Simulation summary

At the DFT-r2SCAN level, substitutional calcium on the gallium site adjacent to the beryllium interstitial in gallium nitride (+1 charge state, slightly distorted from Cs to C1 symmetry) (remark: further local modes may be missing) shows a bond length Be-N (the shortest at the defect) of 1.586 Å and a net spin moment of 0 μB.